{"compound": "BaSiP2O8", "space_group": "C2/m", "method": "MN12-L", "calculated widest band gap in the vicinity of the Fermi level [eV]": 5.050, "calculated electronic gap between occupied and empty levels [eV]": 5.050}